Simulation summary

Cu2ZnSiO4 [C222] (element: Cu) was studied in r2SCAN, where its lowest phonon frequency ω_min across Γ (acoustic modes excluded) and the cell-doubling q-points from r2SCAN equals 39 cm⁻¹.

CsCuS [Cmcm] (element: Cu) was studied in r2SCAN, where its lowest phonon frequency ω_min across Γ (acoustic modes excluded) and the cell-doubling q-points from r2SCAN equals 16 cm⁻¹.

Within r2SCAN, KCuSe [P63/mmc] (element: Cu) is found to have a lowest phonon frequency ω_min across Γ (acoustic modes excluded) and the cell-doubling q-points from r2SCAN of 34 cm⁻¹.